At the r²SCAN level, Au<sub>3</sub>La<sub>2</sub>RhSn<sub>4</sub> (P-4m2, tetragonal) shows an unscreened Drude plasma frequency ħω_p of 4.20 eV, a smallest principal Drude plasma energy ħω_p of 3.47 eV, a lowest-energy plasmon of 11.99 eV, a Q<sub>LSP</sub> (−ε′/ε″) at 633 nm of 0.08, a solar absorptance at zero transmittance of 42 % and a fraction of daylight transmitted by a 10-nm-thick film of 27 %.

At the r²SCAN level, RhSiZr (P2<sub>1</sub>/m, monoclinic) shows an unscreened Drude plasma frequency ħω_p of 2.77 eV, a smallest principal Drude plasma energy ħω_p of 1.56 eV, a lowest-energy plasmon of 19.36 eV, a solar absorptance at zero transmittance of 47 %, a fraction of daylight transmitted by a 10-nm-thick film of 20 % and an energy width ΔE of the hyperbolic window of 0.00 eV.

At the r²SCAN level, TcSi (P213) shows an unscreened Drude plasma frequency ħω_p of 3.22 eV, a lowest-energy plasmon of 23.54 eV, a solar absorptance at zero transmittance of 48 %, a fraction of daylight transmitted by a 10-nm-thick film of 22 % and an average imaginary part of the interband relative permittivity (800–2500 nm) of 33.

According to r²SCAN, Zr4AlAs (P4/mcc) has an unscreened Drude plasma frequency ħω_p of 3.08 eV, a smallest principal Drude plasma energy ħω_p of 2.64 eV, a lowest-energy plasmon of 17.19 eV, a solar absorptance at zero transmittance of 43 %, a fraction of daylight transmitted by a 10-nm-thick film of 22 % and an energy width ΔE of the hyperbolic window of 0.00 eV.

At the r²SCAN level, Au<sub>4</sub>CaSi (Cmcm, orthorhombic) shows an unscreened Drude plasma frequency ħω_p of 4.71 eV, a smallest principal Drude plasma energy ħω_p of 3.54 eV, a lowest-energy plasmon of 12.12 eV, a Q<sub>LSP</sub> (−ε′/ε″) at 633 nm of 0.83, a solar absorptance at zero transmittance of 31 % and a fraction of daylight transmitted by a 10-nm-thick film of 32 %.

At the r²SCAN level, PrRu2Al10 (Cmcm) shows an unscreened Drude plasma frequency ħω_p of 2.23 eV, a smallest principal Drude plasma energy ħω_p of 2.07 eV, a lowest-energy plasmon of 16.80 eV, a solar absorptance at zero transmittance of 43 %, a fraction of daylight transmitted by a 10-nm-thick film of 14 % and an energy width ΔE of the hyperbolic window of 0.00 eV.

At the r²SCAN level, Zr2CrNiIr2Al2 (P-4m2) shows an unscreened Drude plasma frequency ħω_p of 2.87 eV, a smallest principal Drude plasma energy ħω_p of 0.70 eV, a lowest-energy plasmon of 18.07 eV, a solar absorptance at zero transmittance of 50 %, a fraction of daylight transmitted by a 10-nm-thick film of 23 % and an energy width ΔE of the hyperbolic window of 0.42 eV.

According to r²SCAN, Al<sub>9</sub>LaNi<sub>3</sub> (R32, rhombohedral) has an unscreened Drude plasma frequency ħω_p of 3.20 eV, a smallest principal Drude plasma energy ħω_p of 3.09 eV, a lowest-energy plasmon of 15.27 eV, a solar absorptance at zero transmittance of 47 %, a fraction of daylight transmitted by a 10-nm-thick film of 15 % and an energy width ΔE of the hyperbolic window of 0.00 eV.

According to r²SCAN, AuC<sub>2</sub>Hf<sub>4</sub>Sb (P-6m2, hexagonal) has an unscreened Drude plasma frequency ħω_p of 3.89 eV, a smallest principal Drude plasma energy ħω_p of 3.12 eV, a lowest-energy plasmon of 17.66 eV, a Q<sub>LSP</sub> (−ε′/ε″) at 633 nm of 0.30, a solar absorptance at zero transmittance of 41 % and a fraction of daylight transmitted by a 10-nm-thick film of 33 %.

According to r²SCAN, Ga<sub>2</sub>MgTi<sub>2</sub> (P4/mbm, tetragonal) has an unscreened Drude plasma frequency ħω_p of 1.64 eV, a smallest principal Drude plasma energy ħω_p of 1.56 eV, a lowest-energy plasmon of 14.90 eV, a Q<sub>LSP</sub> (−ε′/ε″) at 633 nm of 0.02, a solar absorptance at zero transmittance of 45 % and a fraction of daylight transmitted by a 10-nm-thick film of 25 %.

At the r²SCAN level, CoSc<sub>2</sub>Zn (Fm-3m, cubic) shows an unscreened Drude plasma frequency ħω_p of 4.65 eV, a lowest-energy plasmon of 13.64 eV, a solar absorptance at zero transmittance of 47 %, a fraction of daylight transmitted by a 10-nm-thick film of 31 % and an average imaginary part of the interband relative permittivity (800–2500 nm) of 18.

At the r²SCAN level, Al<sub>2</sub>MnV<sub>3</sub> (P4mm, tetragonal) shows an unscreened Drude plasma frequency ħω_p of 2.46 eV, a smallest principal Drude plasma energy ħω_p of 0.46 eV, a lowest-energy plasmon of 17.96 eV, a solar absorptance at zero transmittance of 47 %, a fraction of daylight transmitted by a 10-nm-thick film of 18 % and an energy width ΔE of the hyperbolic window of 0.00 eV.

At the r²SCAN level, BaIn<sub>2</sub>Pt<sub>2</sub> (I4/mmm, tetragonal) shows an unscreened Drude plasma frequency ħω_p of 5.34 eV, a smallest principal Drude plasma energy ħω_p of 4.57 eV, a lowest-energy plasmon of 11.11 eV, a Q<sub>LSP</sub> (−ε′/ε″) at 633 nm of 0.68, a solar absorptance at zero transmittance of 37 % and a fraction of daylight transmitted by a 10-nm-thick film of 42 %.

According to r²SCAN, Al<sub>2</sub>Cu<sub>2</sub>Hf<sub>2</sub>NiRh (P-4m2, tetragonal) has an unscreened Drude plasma frequency ħω_p of 3.85 eV, a smallest principal Drude plasma energy ħω_p of 3.77 eV, a lowest-energy plasmon of 16.21 eV, a Q<sub>LSP</sub> (−ε′/ε″) at 633 nm of 0.02, a solar absorptance at zero transmittance of 47 % and a fraction of daylight transmitted by a 10-nm-thick film of 37 %.

According to r²SCAN, MnPt<sub>6</sub>Y (P4/mmm, tetragonal) has an unscreened Drude plasma frequency ħω_p of 4.81 eV, a smallest principal Drude plasma energy ħω_p of 4.29 eV, a lowest-energy plasmon of 22.26 eV, a solar absorptance at zero transmittance of 39 %, a fraction of daylight transmitted by a 10-nm-thick film of 16 % and an energy width ΔE of the hyperbolic window of 0.00 eV.

At the r²SCAN level, As<sub>8</sub>Cu<sub>3</sub>Zr<sub>4</sub> (P-4m2, tetragonal) shows an unscreened Drude plasma frequency ħω_p of 4.30 eV, a smallest principal Drude plasma energy ħω_p of 1.67 eV, a lowest-energy plasmon of 18.29 eV, a solar absorptance at zero transmittance of 43 %, a fraction of daylight transmitted by a 10-nm-thick film of 22 % and an energy width ΔE of the hyperbolic window of 0.00 eV.

At the r²SCAN level, C<sub>2</sub>CoLaMn (I-4m2, tetragonal) shows an unscreened Drude plasma frequency ħω_p of 2.40 eV, a smallest principal Drude plasma energy ħω_p of 1.56 eV, a lowest-energy plasmon of 11.73 eV, a solar absorptance at zero transmittance of 47 %, a fraction of daylight transmitted by a 10-nm-thick film of 28 % and an energy width ΔE of the hyperbolic window of 0.00 eV.

At the r²SCAN level, GaGeMn (P4/nmm, tetragonal) shows an unscreened Drude plasma frequency ħω_p of 4.60 eV, a smallest principal Drude plasma energy ħω_p of 4.55 eV, a lowest-energy plasmon of 15.89 eV, a solar absorptance at zero transmittance of 43 %, a fraction of daylight transmitted by a 10-nm-thick film of 23 % and an energy width ΔE of the hyperbolic window of 0.00 eV.

According to r²SCAN, Ni<sub>12</sub>P<sub>7</sub>Ti<sub>2</sub> (P-6, hexagonal) has an unscreened Drude plasma frequency ħω_p of 1.36 eV, a smallest principal Drude plasma energy ħω_p of 1.18 eV, a lowest-energy plasmon of 20.81 eV, a solar absorptance at zero transmittance of 45 %, a fraction of daylight transmitted by a 10-nm-thick film of 28 % and an energy width ΔE of the hyperbolic window of 0.00 eV.

According to r2SCAN+rVV10, USbSe (P4/nmm) has an unscreened Drude plasma frequency ħω_p of 3.99 eV, a smallest principal Drude plasma energy ħω_p of 0.55 eV, a lowest-energy plasmon of 16.33 eV, a solar absorptance at zero transmittance of 51 %, a fraction of daylight transmitted by a 10-nm-thick film of 57 % and an energy width ΔE of the hyperbolic window of 0.60 eV.

According to r²SCAN, NbIr3In2 (P4/mmm) has an unscreened Drude plasma frequency ħω_p of 5.85 eV, a smallest principal Drude plasma energy ħω_p of 5.68 eV, a lowest-energy plasmon of 13.08 eV, a solar absorptance at zero transmittance of 40 %, a fraction of daylight transmitted by a 10-nm-thick film of 24 % and an energy width ΔE of the hyperbolic window of 0.00 eV.

According to r²SCAN, Au<sub>2</sub>Mg<sub>6</sub>Pd (P-3m1, trigonal) has an unscreened Drude plasma frequency ħω_p of 6.89 eV, a smallest principal Drude plasma energy ħω_p of 6.38 eV, a lowest-energy plasmon of 10.24 eV, a Q<sub>LSP</sub> (−ε′/ε″) at 633 nm of 0.93, a solar absorptance at zero transmittance of 22 % and a fraction of daylight transmitted by a 10-nm-thick film of 22 %.

According to r²SCAN, Al<sub>12</sub>CuZn<sub>3</sub> (P4/mmm, tetragonal) has an unscreened Drude plasma frequency ħω_p of 10.72 eV, a smallest principal Drude plasma energy ħω_p of 10.39 eV, a lowest-energy plasmon of 15.79 eV, a Q<sub>LSP</sub> (−ε′/ε″) at 633 nm of 0.81, a solar absorptance at zero transmittance of 12 % and a fraction of daylight transmitted by a 10-nm-thick film of 8 %.

At the r²SCAN level, AlHf<sub>4</sub>In<sub>5</sub> (P4/m, tetragonal) shows an unscreened Drude plasma frequency ħω_p of 3.71 eV, a smallest principal Drude plasma energy ħω_p of 3.09 eV, a lowest-energy plasmon of 13.78 eV, a solar absorptance at zero transmittance of 45 %, a fraction of daylight transmitted by a 10-nm-thick film of 21 % and an energy width ΔE of the hyperbolic window of 0.00 eV.

According to r²SCAN, IrYZn<sub>11</sub> (C2/m, monoclinic) has an unscreened Drude plasma frequency ħω_p of 4.37 eV, a smallest principal Drude plasma energy ħω_p of 3.72 eV, a lowest-energy plasmon of 13.39 eV, a Q<sub>LSP</sub> (−ε′/ε″) at 633 nm of 0.52, a solar absorptance at zero transmittance of 34 % and a fraction of daylight transmitted by a 10-nm-thick film of 26 %.

At the r²SCAN level, Ga<sub>5</sub>NiZr (P4/mmm, tetragonal) shows an unscreened Drude plasma frequency ħω_p of 5.62 eV, a smallest principal Drude plasma energy ħω_p of 4.12 eV, a lowest-energy plasmon of 15.24 eV, a Q<sub>LSP</sub> (−ε′/ε″) at 633 nm of 0.07, a solar absorptance at zero transmittance of 37 % and a fraction of daylight transmitted by a 10-nm-thick film of 20 %.

According to r²SCAN, Au<sub>10</sub>Ca<sub>4</sub>In<sub>3</sub> (Cmce, orthorhombic) has an unscreened Drude plasma frequency ħω_p of 3.20 eV, a smallest principal Drude plasma energy ħω_p of 3.09 eV, a lowest-energy plasmon of 10.89 eV, a Q<sub>LSP</sub> (−ε′/ε″) at 633 nm of 1.0, a solar absorptance at zero transmittance of 27 % and a fraction of daylight transmitted by a 10-nm-thick film of 28 %.

According to r²SCAN, SrMgPt (Pnma) has an unscreened Drude plasma frequency ħω_p of 3.79 eV, a smallest principal Drude plasma energy ħω_p of 3.52 eV, a lowest-energy plasmon of 6.89 eV, a Q<sub>LSP</sub> (−ε′/ε″) at 633 nm of 0.47, a solar absorptance at zero transmittance of 41 % and a fraction of daylight transmitted by a 10-nm-thick film of 34 %.

According to r²SCAN, SrAgO2 (P4/mmm) has an unscreened Drude plasma frequency ħω_p of 4.53 eV, a smallest principal Drude plasma energy ħω_p of 0.69 eV, a lowest-energy plasmon of 2.32 eV, an interband absorption onset energy of 2.16 eV, a width of the transparency window above the plasmon of 0.00 eV and a Q<sub>LSP</sub> (−ε′/ε″) at 633 nm of 0.33.

According to r²SCAN, BaMg10Au2 (Fmmm) has an unscreened Drude plasma frequency ħω_p of 4.46 eV, a smallest principal Drude plasma energy ħω_p of 3.69 eV, a lowest-energy plasmon of 9.81 eV, a Q<sub>LSP</sub> (−ε′/ε″) at 633 nm of 1.3, a solar absorptance at zero transmittance of 22 % and a fraction of daylight transmitted by a 10-nm-thick film of 27 %.

According to r²SCAN, Ga<sub>3</sub>Mg<sub>2</sub>Zn<sub>4</sub> (P-1, triclinic) has an unscreened Drude plasma frequency ħω_p of 6.90 eV, a smallest principal Drude plasma energy ħω_p of 6.12 eV, a lowest-energy plasmon of 13.23 eV, a Q<sub>LSP</sub> (−ε′/ε″) at 633 nm of 0.66, a solar absorptance at zero transmittance of 23 % and a fraction of daylight transmitted by a 10-nm-thick film of 10 %.

At the r²SCAN level, Ti<sub>3</sub>Zr<sub>4</sub> (P6<sub>3</sub>/m, hexagonal) shows an unscreened Drude plasma frequency ħω_p of 2.24 eV, a smallest principal Drude plasma energy ħω_p of 1.84 eV, a lowest-energy plasmon of 9.63 eV, a Q<sub>LSP</sub> (−ε′/ε″) at 633 nm of 0.07, a solar absorptance at zero transmittance of 37 % and a fraction of daylight transmitted by a 10-nm-thick film of 17 %.